| crystal | symmetry | functional | result |
|---|---|---|---|
| Sr2Cu(SeO3)2Cl2 | P21/c | r2SCAN | m_e* along a 6.7 m_0 |
| CeMnO₈P₂ | P3̄m1, #164 | r2SCAN+U | in-plane (ab) electron effective mass 27 m_0 |
| Br₆DyKPb | P3̄1c, #163 | r2SCAN+rVV10 | in-plane (ab) electron effective mass 2.8 m_0; electron m* (∥ c) 4.0 m_0 |
| BiEuRb | P4/nmm, #129 | r2SCAN+rVV10 | in-plane (ab) electron effective mass 0.28 m_0; electron m* (∥ c) 0.36 m_0 |
| chromium oxytrifluoride | P4₁, #76 | r2SCAN+U | in-plane (ab) electron effective mass 9.8 m_0; electron m* (∥ c) 9.9 m_0 |
| Br₄InTl₃ | I4/mmm, #139 | r2SCAN+rVV10 | in-plane (ab) electron effective mass 0.31 m_0; electron m* (∥ c) 0.32 m_0 |
| AcCClN₂ | P2₁/m, #11 | r2SCAN | electron effective mass in a direction tilted 6 degrees from the a axis 0.64 m_0; electron effective mass along a direction 6° from the reciprocal axis c* 2.4 m_0; electron mass parallel to the b-axis 5.3 m_0 |
| Na₂O₇SrV₂ | R32, #155 | r2SCAN | in-plane (ab) electron effective mass 24 m_0; electron m* (∥ c) 4.0 m_0 |
| Ba₂EuNbO₆ | C2/c, #15 | r2SCAN | conduction-band effective mass at 7° from [101] 8.1 m_0; electron mass parallel to the b-axis 8.8 m_0; conduction-band effective mass at 6° from [101̄] 11 m_0 |
| BS₃Tb | Pna2₁, #33 | r2SCAN | m_e* along a 1.9 m_0; electron mass parallel to the b-axis 2.1 m_0; electron m* (∥ c) 2.9 m_0 |
| BaO₁₂Ti₆ | P1̄, #2 | r2SCAN+U | electron effective mass at 18° from the normal to the ac plane 3.6 m_0; conduction-band effective mass at 8° from [11̄1] 4.9 m_0; conduction-band effective mass at 8° from [101̄] 14 m_0 |
| Br₄Cs₅I | I4/mmm, #139 | r2SCAN+rVV10 | in-plane (ab) electron effective mass 0.39 m_0; electron m* (∥ c) 0.41 m_0 |